Relaxed structures from a DFT study of As on Ga's site near the interface of Al2O3 on cation-terminated In0.5Ga0.5As(001)

They can include metastable forms and reference structures, such as a clean host or a free molecule. Learned potentials proposed many of the starting structures, and made any amorphous part.

A periodic cell (Al58As49Ga27H2In28O98, charge +2), relaxed in r2SCAN:
262
Lattice="11.849 0 0 0 11.7451 0 0.4268 0.5867 31.418" pbc="T T T"
In 0.473 0.126 0.04
In 6.534 5.63 0.005
Ga 9.105 3.144 0.094
O 7.889 10.609 0.137
Ga 2.659 3.321 0.229
In 11.453 6.601 0.267
In 6.143 0.071 0.456
Ga 2.914 9.174 0.847
Ga 8.985 9.284 0.841
As 4.396 4.746 1.515
As 7.664 1.819 1.658
As 10.269 4.717 1.661
As 7.543 7.468 1.739
As 1.696 1.668 1.821
As 1.563 7.47 1.831
As 10.566 10.793 1.879
As 4.434 10.63 2
In 0.064 3.222 3.098
In 5.938 3.271 3.061
Ga 9.038 0.375 3.209
Ga 3.123 6.086 3.176
Ga 8.895 6.076 3.228
In 6.007 8.96 3.263
In 0.099 9.123 3.297
Ga 3.026 0.35 3.381
As 1.712 4.629 4.62
As 7.655 10.537 4.602
As 4.482 1.8 4.71
As 10.33 1.849 4.713
As 7.54 4.622 4.691
As 4.346 7.594 4.734
As 10.313 7.576 4.657
As 1.712 10.544 4.79
In 6.062 0.239 6.094
In 11.92 0.32 6.132
Ga 3.057 3.213 6.136
In 0.115 6.125 6.071
In 5.983 6.122 6.142
Ga 8.975 9.075 6.092
Ga 8.943 3.232 6.179
Ga 3.045 9.078 6.226
As 1.698 1.749 7.62
As 7.605 1.707 7.642
As 4.396 4.664 7.633
As 10.362 4.702 7.612
As 1.65 7.58 7.638
As 7.601 7.624 7.585
As 10.327 10.546 7.582
As 4.458 10.564 7.631
Ga 8.941 6.145 9.023
Ga 3.07 0.278 9.062
Ga 9.041 0.282 9.06
In 6 3.191 9.078
In 11.935 3.204 9.076
Ga 3.025 6.115 9.069
In 5.979 9.014 9.076
In 11.924 9.119 9.054
As 7.649 4.669 10.509
As 4.387 7.555 10.547
As 1.692 10.541 10.516
As 7.598 10.539 10.548
As 4.421 1.723 10.56
As 10.356 1.728 10.571
As 1.656 4.692 10.556
As 10.355 7.583 10.583
In 11.977 0.258 12.001
Ga 3.035 3.212 11.983
Ga 8.997 3.231 12.007
In 6.059 6.124 11.958
Ga 2.996 9.022 11.956
As 8.952 9.057 12.036
In 6.028 0.311 12.086
In 11.976 6.104 12.148
As 4.362 10.488 13.35
As 4.5 4.626 13.424
As 1.65 1.797 13.489
As 7.644 1.819 13.493
As 10.354 10.473 13.5
As 10.34 4.641 13.566
As 1.686 7.642 13.566
As 7.601 7.601 13.552
Ga 3.181 6.123 14.836
Ga 3.033 11.965 14.768
Ga 8.955 0.296 14.913
In 5.94 9.192 14.945
In 5.971 3.169 15.044
In 11.831 3.108 15.106
Ga 9.086 6.116 15.118
In 11.758 8.863 15.133
As 2.01 4.434 16.206
As 1.563 10.622 16.199
As 4.577 1.327 16.315
As 7.475 10.757 16.327
As 4.48 7.546 16.407
As 7.669 4.545 16.506
As 10.403 1.458 16.559
As 10.388 7.382 16.779
Ga 2.878 9.062 17.525
Ga 8.792 9.105 17.5
Ga 3.182 2.712 17.641
In 6.471 6.457 17.782
Ga 8.915 2.788 18.004
In 0.563 0.354 18.131
In 1.611 5.808 18.247
O 1.51 7.874 18.188
In 6.138 0.369 18.346
O 7.382 8.19 18.394
O 1.646 2.123 18.593
O 7.873 1.508 18.941
O 4.352 3.376 18.928
H 9.685 3.703 18.983
O 3.004 10.094 18.99
O 8.745 10.2 19.115
O 3.358 6.037 19.525
O 4.375 0.768 19.603
Al 0.948 8.44 19.736
O 5.811 10.34 19.699
O 0.8 4.668 19.795
Al 4.628 4.851 19.8
O 6.06 5.894 19.777
Al 7.255 9.33 19.768
O 11.296 9.299 19.819
O 11.688 11.74 20.018
Al 1.192 2.962 20.094
Al 10.151 10.709 20.146
Al 4.084 10.831 20.131
Al 4.426 2.278 20.613
O 11.922 7.128 20.661
Al 8.04 1.518 20.771
O 11.494 2.543 20.806
O 6.315 2.264 20.904
O 2.318 8.379 20.879
O 9.604 0.559 21.116
O 2.645 2.956 21.093
Al 3.148 6.88 21.056
O 7.217 8.25 21.204
Al 0.493 5.574 21.274
O 4.777 4.07 21.38
Al 6.248 6.746 21.364
O 8.6 3.149 21.504
Al 10.912 8.458 21.458
O 9.526 9.693 21.509
Al 11.446 0.892 21.668
O 3.244 10.666 21.785
Al 10.328 3.333 21.938
Al 6.78 3.719 21.938
O 7.37 11.961 21.924
O 2.176 5.695 21.987
O 4.608 6.96 21.978
O 4.344 1.238 22.189
O 10.959 4.979 22.2
O 1.284 0.963 22.39
O 6.965 5.475 22.364
Al 2.181 9.315 22.414
Al 3.101 4.105 22.451
O 9.849 7.463 22.497
O 0.353 9.168 22.496
Al 6.018 1.108 22.643
Al 8.437 8.631 22.556
Al 9.003 11.501 22.815
Al 2.907 12.133 22.827
O 10.88 11.502 23.066
O 11.046 2.356 23.233
O 6.553 2.724 23.377
Al 10.275 6.08 23.494
O 1.621 3.791 23.596
O 2.886 8.122 23.579
O 4.185 4.773 23.711
O 8.531 10.018 23.739
Al 1.083 2.094 23.802
Al 3.816 6.581 23.846
Al 11.855 10.303 23.845
O 8.857 1.206 23.942
O 7.592 7.729 23.867
Al 7.263 6.029 24.07
O 1.844 10.381 24.051
O 8.959 5.215 24.241
O 6.194 0.484 24.393
O 2.825 1.328 24.36
O 11.768 6.4 24.416
Al 7.36 1.799 24.625
Al 1.193 5.145 24.731
O 5.31 6.837 24.733
Al 10.338 1.693 24.887
Al 2.429 9.001 25.062
Al 8.18 8.968 25.146
O 12.117 1.467 25.228
Al 5.069 4.629 25.248
O 2.642 5.983 25.245
O 11.045 9.588 25.231
O 6.82 4.798 25.257
O 6.37 9.568 25.425
O 9.491 7.592 25.558
Al 8.564 4.161 25.708
Al 11.422 7.806 25.702
O 10.264 3.379 25.764
Al 3.711 1.469 25.894
Al 5.419 8.177 25.908
Al 6.092 11.246 25.869
O 4.658 3.021 25.976
O 7.854 2.544 26.09
O 1.269 8.342 26.185
O 3.747 8.772 26.186
O 9.766 0.516 26.266
O 1.059 4.327 26.304
O 4.585 11.813 26.555
O 8.614 9.718 26.731
Al 10.302 10.528 26.708
Al 0.754 1.068 26.844
O 4.553 5.362 26.895
Al 2.643 5.122 27.024
O 11.167 6.588 27.041
O 2.41 1.504 27.131
Al 11.437 3.687 27.083
Al 9.401 6.666 27.059
O 6.608 7.478 27.08
O 12.108 11.194 27.061
O 6.959 12.073 27.215
O 8.76 5.049 27.258
Al 8.48 1.282 27.368
Al 2.619 8.12 27.573
Al 4.88 3.671 27.744
O 11.567 2.093 27.868
O 1.942 6.477 27.973
Al 5.626 6.337 28.115
Al 7.655 8.838 28.06
O 3.124 3.827 28.213
O 10.844 9.459 28.216
Al 12.133 6.226 28.439
O 4.194 7.58 28.373
Al 5.43 12.123 28.366
O 4.931 2.107 28.488
O 6.299 4.618 28.466
O 8.888 7.465 28.48
O 6.087 9.714 28.463
O 8.855 2.667 28.552
Al 12.226 10.435 28.619
Al 8.044 4.221 28.717
O 11.769 4.516 28.681
O 1.976 9.542 28.673
Al 3.097 1.967 28.764
O 9.247 12.045 28.811
Al 10.544 1.446 29.216
O 3.726 11.916 29.16
Al 5.203 8.567 29.428
Al 10.018 8.48 29.469
O 8.461 9.498 29.55
O 6.187 7.11 29.744
O 11.458 7.193 29.68
O 11.753 11.797 29.713
Al 3.034 10.48 29.757
Al 8.087 11.159 29.789
O 6.534 12.037 29.839
O 1.739 2.156 29.928
Al 0.645 3.556 30.016
O 8.336 4.751 30.437
O 10.902 2.696 30.573
O 4.18 9.377 30.582
H 4.145 3.282 30.689
O 1.487 4.67 31.078
O 10.479 8.809 31.197
O 2.137 10.779 31.243

A periodic cell (Al58As49Ga27H2In28O98, charge +1, net moment 1 μB), relaxed in r2SCAN:
262
Lattice="11.849 0 0 0 11.7451 0 0.4268 0.5867 31.418" pbc="T T T"
In 0.476 0.116 0.046
In 6.548 5.628 0.009
Ga 9.116 3.136 0.094
O 7.893 10.602 0.127
Ga 2.672 3.311 0.228
In 11.453 6.609 0.265
In 6.149 0.071 0.445
Ga 8.992 9.284 0.839
Ga 2.93 9.177 0.856
As 4.399 4.75 1.508
As 7.667 1.818 1.656
As 10.278 4.72 1.656
As 7.55 7.476 1.738
As 1.697 1.669 1.82
As 1.568 7.474 1.827
As 10.566 10.79 1.881
As 4.444 10.642 2.004
In 0.073 3.229 3.107
In 5.945 3.283 3.064
Ga 9.037 0.376 3.219
Ga 3.127 6.09 3.181
Ga 8.909 6.091 3.228
In 6.02 8.974 3.275
In 0.105 9.124 3.305
Ga 3.025 0.356 3.388
As 1.706 4.649 4.63
As 7.655 10.551 4.621
As 4.473 1.821 4.705
As 10.328 1.859 4.702
As 7.539 4.656 4.677
As 4.343 7.612 4.725
As 10.316 7.589 4.666
As 1.705 10.558 4.79
In 6.05 0.263 6.115
In 11.903 0.322 6.147
In 0.117 6.147 6.107
Ga 8.983 9.086 6.131
Ga 3.056 3.233 6.155
Ga 8.942 3.257 6.16
In 5.996 6.162 6.152
Ga 3.043 9.091 6.236
As 1.679 1.772 7.614
As 7.59 1.778 7.601
As 4.396 4.709 7.624
As 10.339 4.715 7.608
As 7.57 7.672 7.608
As 4.435 10.584 7.629
As 10.294 10.596 7.604
As 1.645 7.622 7.658
Ga 8.915 6.158 9.032
Ga 3.051 0.301 9.076
Ga 8.892 0.283 9.092
In 5.996 3.229 9.084
In 11.923 3.226 9.092
Ga 3.062 6.174 9.091
In 11.897 9.156 9.084
In 6.08 9.202 9.158
As 10.321 1.746 10.542
As 4.408 1.761 10.548
As 1.71 4.687 10.533
As 7.623 4.694 10.543
As 4.442 7.64 10.532
As 10.351 7.553 10.531
As 1.681 10.569 10.545
As 7.737 10.546 10.622
In 6.103 0.301 11.944
In 11.927 0.281 12.013
Ga 3.047 3.228 12.008
Ga 9.011 3.243 12.024
In 6.032 6.156 12.009
Ga 3.021 9.045 11.982
In 12 6.099 12.079
As 9.783 8.245 12.864
As 4.409 10.561 13.31
As 1.642 1.825 13.476
As 7.588 1.858 13.468
As 4.42 4.688 13.483
As 10.294 10.558 13.543
As 10.362 4.656 13.56
As 1.67 7.666 13.551
As 7.593 7.503 13.7
Ga 3.089 0.298 14.734
Ga 8.902 0.369 14.914
Ga 3.058 6.145 14.935
In 5.961 9.235 14.909
In 5.953 3.219 15.019
In 11.941 3.227 15.119
In 11.842 9.026 15.128
Ga 9.004 5.99 15.175
As 1.661 10.733 16.224
As 4.501 1.484 16.331
As 7.464 10.784 16.341
As 4.524 7.58 16.364
As 10.378 1.577 16.489
As 1.782 4.728 16.488
As 7.619 4.498 16.601
As 10.396 7.439 16.706
Ga 2.935 9.069 17.424
Ga 8.78 9.119 17.516
Ga 3.079 2.922 17.635
In 6.424 6.462 17.813
In 0.446 0.488 18.034
Ga 8.895 2.802 18.03
O 1.546 8.027 18.145
In 6.087 0.414 18.312
In 0.534 6.203 18.335
O 7.384 8.186 18.391
O 1.625 2.142 18.578
O 7.872 1.483 18.938
O 4.352 3.345 18.938
H 9.701 3.683 19.018
O 2.842 10.035 19.095
O 8.769 10.182 19.122
O 3.382 6.035 19.506
O 4.34 0.717 19.596
Al 1.378 9.003 19.592
O 5.752 10.277 19.677
O 0.755 4.632 19.771
Al 4.593 4.85 19.789
O 6.082 5.848 19.795
Al 7.244 9.318 19.771
O 11.526 9.35 19.832
O 11.684 11.779 19.958
Al 1.174 2.962 20.077
Al 10.217 10.656 20.134
Al 4.064 10.803 20.158
O 11.824 6.967 20.467
Al 4.399 2.258 20.584
Al 8.042 1.478 20.761
O 11.489 2.512 20.818
O 6.301 2.209 20.894
O 2.292 8.328 20.947
Al 3.126 6.822 20.999
O 9.605 0.497 21.122
O 2.628 2.936 21.087
O 7.224 8.222 21.196
Al 0.49 5.521 21.259
Al 11.037 8.349 21.336
O 4.78 4.032 21.372
Al 6.229 6.725 21.368
O 9.619 9.546 21.408
O 8.595 3.104 21.499
Al 11.451 0.862 21.65
O 3.225 10.621 21.802
Al 10.323 3.295 21.945
Al 6.738 3.694 21.91
O 7.371 11.927 21.922
O 2.156 5.668 21.994
O 4.58 6.936 21.986
O 4.334 1.198 22.17
O 10.989 4.916 22.236
O 1.282 0.928 22.388
Al 3.098 4.083 22.44
O 6.958 5.444 22.357
O 9.93 7.397 22.466
Al 8.528 8.558 22.496
O 0.369 9.058 22.52
Al 2.187 9.251 22.472
Al 6.012 1.088 22.617
Al 9.008 11.496 22.815
Al 2.903 12.105 22.825
O 10.891 11.444 23.036
O 11.041 2.311 23.241
O 6.547 2.698 23.358
Al 10.309 6.037 23.494
O 1.634 3.75 23.605
O 2.911 8.101 23.635
O 4.191 4.75 23.697
O 8.581 9.966 23.671
Al 1.079 2.061 23.796
Al 3.836 6.559 23.808
O 7.635 7.688 23.827
Al 11.837 10.226 23.82
O 8.859 1.175 23.951
Al 7.3 5.99 24.046
O 1.824 10.337 24.067
O 8.979 5.176 24.237
O 6.194 0.461 24.378
O 2.83 1.291 24.359
O 11.787 6.363 24.438
Al 7.353 1.782 24.61
Al 1.214 5.109 24.731
O 5.316 6.806 24.731
Al 10.342 1.672 24.896
Al 8.202 8.937 25.097
Al 2.433 8.983 25.099
O 12.121 1.448 25.233
Al 5.07 4.644 25.242
O 6.83 4.78 25.249
O 11.049 9.551 25.237
O 2.664 5.94 25.254
O 6.381 9.54 25.39
O 9.5 7.558 25.55
Al 8.566 4.137 25.707
Al 11.434 7.768 25.704
O 10.266 3.352 25.775
Al 3.722 1.458 25.885
Al 5.425 8.154 25.893
Al 6.101 11.219 25.852
O 4.66 3.019 25.966
O 7.855 2.518 26.078
O 1.275 8.312 26.214
O 3.758 8.753 26.218
O 9.775 0.491 26.268
O 1.065 4.3 26.31
O 4.596 11.795 26.542
O 8.616 9.693 26.696
Al 10.31 10.5 26.698
Al 0.766 1.044 26.842
O 4.564 5.353 26.906
Al 2.65 5.101 27.022
O 11.167 6.562 27.049
O 2.421 1.486 27.124
Al 11.445 3.662 27.085
Al 9.403 6.644 27.054
O 6.597 7.466 27.083
O 12.121 11.17 27.062
O 6.97 12.043 27.203
O 8.757 5.03 27.255
Al 8.485 1.263 27.362
Al 2.626 8.091 27.598
Al 4.889 3.656 27.737
O 11.577 2.067 27.87
O 1.946 6.447 27.985
Al 7.652 8.827 28.034
Al 5.626 6.324 28.127
O 3.134 3.805 28.212
O 10.841 9.446 28.212
Al 12.134 6.201 28.446
O 4.19 7.554 28.41
O 6.079 9.706 28.443
Al 5.436 12.095 28.351
O 4.942 2.084 28.471
O 8.849 2.65 28.546
O 6.301 4.604 28.477
O 8.886 7.454 28.466
Al 12.229 10.413 28.621
Al 8.047 4.206 28.718
O 11.769 4.492 28.685
O 1.977 9.519 28.692
Al 3.108 1.949 28.756
O 9.252 12.032 28.81
O 3.732 11.897 29.148
Al 10.557 1.42 29.218
Al 5.213 8.561 29.431
Al 10.011 8.467 29.459
O 8.452 9.487 29.529
O 6.207 7.109 29.745
O 11.454 7.178 29.678
O 11.759 11.774 29.717
Al 3.04 10.468 29.761
Al 8.089 11.147 29.782
O 6.536 12.021 29.829
O 1.747 2.133 29.922
Al 0.655 3.533 30.014
O 8.348 4.742 30.434
O 10.91 2.675 30.573
O 4.197 9.378 30.588
H 4.156 3.26 30.692
O 1.499 4.651 31.069
O 10.476 8.809 31.183
O 2.15 10.778 31.249

A periodic cell (Al58As49Ga27H2In28O98, charge +1, net moment 1 μB), relaxed in r2SCAN:
262
Lattice="11.849 0 0 0 11.7451 0 0.4268 0.5867 31.418" pbc="T T T"
In 0.479 0.114 0.045
In 6.551 5.626 0.006
Ga 9.117 3.134 0.092
O 7.899 10.601 0.125
Ga 2.674 3.311 0.224
In 11.457 6.607 0.263
In 6.154 0.068 0.443
Ga 8.998 9.281 0.837
Ga 2.933 9.175 0.855
As 4.404 4.745 1.506
As 7.671 1.813 1.653
As 10.282 4.718 1.654
As 7.56 7.47 1.736
As 1.706 1.668 1.818
As 1.574 7.471 1.826
As 10.574 10.783 1.88
As 4.451 10.639 2
In 0.077 3.226 3.102
In 5.947 3.276 3.061
Ga 9.044 0.37 3.211
Ga 3.136 6.089 3.179
Ga 8.915 6.083 3.233
In 6.03 8.97 3.267
In 0.112 9.12 3.307
Ga 3.039 0.359 3.384
As 1.726 4.635 4.619
As 7.665 10.545 4.615
As 4.494 1.808 4.713
As 10.342 1.841 4.696
As 7.55 4.632 4.677
As 4.369 7.6 4.723
As 10.326 7.582 4.669
As 1.731 10.549 4.78
In 6.069 0.251 6.119
In 11.928 0.316 6.134
In 0.132 6.131 6.096
Ga 8.988 9.088 6.126
Ga 3.072 3.228 6.153
Ga 8.951 3.232 6.159
In 6.013 6.147 6.153
Ga 3.069 9.093 6.226
As 7.625 1.732 7.631
As 1.707 1.751 7.61
As 4.425 4.683 7.63
As 10.371 4.671 7.582
As 1.696 7.594 7.624
As 7.641 7.609 7.605
As 10.376 10.537 7.591
As 4.471 10.565 7.646
Ga 9.065 0.298 9.044
Ga 3.053 0.278 9.081
In 6.032 3.223 9.097
In 11.952 3.219 9.082
Ga 3.059 6.142 9.087
Ga 9.071 6.177 9.068
In 6.021 9.028 9.098
In 11.881 9.003 9.106
As 4.379 1.792 10.539
As 1.67 4.72 10.548
As 7.658 4.714 10.522
As 1.657 10.532 10.505
As 7.633 10.594 10.496
As 10.353 1.761 10.567
As 4.41 7.593 10.576
As 10.275 7.629 10.601
In 11.958 0.281 12.002
In 6.018 0.367 11.995
Ga 3.025 3.269 12.011
Ga 8.984 3.259 12.025
In 6.065 6.157 12.022
In 11.9 6.186 12.03
Ga 2.998 9.076 11.982
As 8.147 9.872 12.835
As 4.411 10.524 13.352
As 1.655 1.827 13.478
As 7.645 1.82 13.493
As 10.395 4.647 13.543
As 4.438 4.689 13.486
As 1.664 7.635 13.526
As 7.658 7.557 13.631
As 10.365 10.57 13.589
Ga 3.079 0.286 14.743
Ga 3.059 6.139 14.934
Ga 9.041 0.403 14.999
In 5.969 3.199 15.008
In 5.943 9.146 14.968
In 11.958 3.236 15.119
Ga 9.096 6.036 15.115
In 11.824 8.924 15.104
As 1.581 10.727 16.184
As 4.503 1.474 16.332
As 7.469 10.802 16.317
As 4.463 7.567 16.425
As 7.637 4.564 16.524
As 1.795 4.724 16.491
As 10.401 1.677 16.585
As 10.385 7.435 16.738
Ga 2.881 9.096 17.413
Ga 8.759 9.143 17.513
Ga 3.087 2.917 17.638
In 6.421 6.467 17.806
In 0.446 0.489 18.053
Ga 8.869 2.887 18.063
O 1.515 8.038 18.148
In 6.096 0.414 18.311
In 0.557 6.192 18.343
O 7.375 8.193 18.388
O 1.639 2.136 18.589
O 7.869 1.521 18.935
O 4.358 3.349 18.938
H 9.576 3.82 19.077
O 2.801 10.066 19.083
O 8.754 10.19 19.132
O 3.363 6.03 19.51
O 4.341 0.723 19.593
Al 1.355 9.01 19.597
O 5.732 10.271 19.671
O 0.75 4.629 19.78
Al 4.586 4.855 19.789
O 6.074 5.853 19.788
Al 7.228 9.32 19.771
O 11.499 9.343 19.826
O 11.691 11.766 19.976
Al 1.174 2.959 20.082
Al 10.207 10.659 20.141
Al 4.046 10.809 20.147
O 11.831 6.971 20.475
Al 4.401 2.261 20.583
Al 8.039 1.485 20.762
O 11.482 2.511 20.812
O 6.298 2.212 20.899
O 2.296 8.34 20.939
Al 3.118 6.827 21.001
O 9.601 0.502 21.12
O 2.628 2.939 21.09
O 7.217 8.225 21.196
Al 0.488 5.522 21.266
Al 11.027 8.35 21.338
O 4.779 4.037 21.372
Al 6.224 6.726 21.365
O 9.612 9.555 21.419
O 8.59 3.105 21.509
Al 11.448 0.864 21.654
O 3.218 10.628 21.797
Al 10.32 3.296 21.945
Al 6.732 3.697 21.915
O 7.368 11.927 21.917
O 2.153 5.672 22.001
O 4.575 6.936 21.983
O 4.331 1.202 22.169
O 10.985 4.917 22.239
O 1.28 0.933 22.388
Al 3.097 4.086 22.441
O 6.953 5.447 22.357
O 9.921 7.397 22.464
Al 8.52 8.562 22.499
O 0.366 9.063 22.514
Al 2.185 9.256 22.47
Al 6.01 1.088 22.616
Al 9.004 11.494 22.813
Al 2.901 12.11 22.822
O 10.887 11.447 23.038
O 11.041 2.31 23.237
O 6.541 2.699 23.362
Al 10.302 6.04 23.495
O 1.631 3.752 23.605
O 2.909 8.102 23.631
O 4.19 4.749 23.698
O 8.575 9.969 23.675
Al 1.079 2.062 23.797
Al 3.834 6.56 23.808
O 7.632 7.69 23.829
Al 11.834 10.227 23.818
O 8.856 1.175 23.948
Al 7.29 5.993 24.049
O 1.821 10.336 24.066
O 8.973 5.179 24.237
O 6.193 0.459 24.377
O 2.828 1.29 24.359
O 11.784 6.366 24.435
Al 7.35 1.781 24.609
Al 1.211 5.111 24.729
O 5.317 6.808 24.727
Al 10.34 1.671 24.893
Al 8.2 8.937 25.099
Al 2.431 8.982 25.097
O 12.119 1.449 25.232
Al 5.068 4.636 25.242
O 6.826 4.779 25.249
O 11.047 9.55 25.235
O 2.661 5.942 25.251
O 6.38 9.539 25.391
O 9.499 7.558 25.549
Al 8.564 4.137 25.705
Al 11.432 7.768 25.704
O 10.264 3.351 25.772
Al 3.721 1.454 25.885
Al 5.424 8.153 25.892
Al 6.1 11.218 25.851
O 4.659 3.014 25.967
O 7.854 2.518 26.077
O 1.273 8.312 26.213
O 3.756 8.751 26.215
O 9.774 0.49 26.265
O 1.063 4.3 26.307
O 4.595 11.792 26.542
O 8.616 9.692 26.698
Al 10.309 10.5 26.698
Al 0.764 1.042 26.841
O 4.562 5.35 26.903
Al 2.649 5.099 27.02
O 11.167 6.56 27.047
O 2.42 1.482 27.124
Al 11.443 3.66 27.083
Al 9.402 6.642 27.052
O 6.598 7.464 27.08
O 12.12 11.168 27.06
O 6.969 12.043 27.202
O 8.756 5.028 27.254
Al 8.485 1.262 27.361
Al 2.625 8.089 27.596
Al 4.888 3.653 27.737
O 11.575 2.066 27.868
O 1.945 6.446 27.983
Al 7.652 8.825 28.035
Al 5.626 6.322 28.124
O 3.132 3.803 28.209
O 10.842 9.443 28.21
Al 12.134 6.199 28.444
O 4.19 7.552 28.407
O 6.079 9.703 28.442
Al 5.437 12.093 28.351
O 4.941 2.082 28.472
O 8.847 2.648 28.544
O 6.3 4.602 28.475
O 8.886 7.451 28.466
Al 12.229 10.411 28.619
Al 8.046 4.204 28.717
O 11.769 4.489 28.682
O 1.977 9.517 28.69
Al 3.108 1.946 28.755
O 9.255 12.029 28.807
O 3.732 11.894 29.147
Al 10.559 1.417 29.217
Al 5.213 8.558 29.43
Al 10.012 8.464 29.458
O 8.454 9.484 29.529
O 6.207 7.106 29.743
O 11.453 7.174 29.677
O 11.761 11.773 29.715
Al 3.041 10.466 29.76
Al 8.093 11.145 29.781
O 6.539 12.018 29.827
O 1.748 2.131 29.921
Al 0.656 3.532 30.012
O 8.35 4.74 30.432
O 10.911 2.674 30.571
O 4.197 9.374 30.586
H 4.157 3.264 30.684
O 1.5 4.651 31.066
O 10.484 8.81 31.179
O 2.153 10.776 31.248
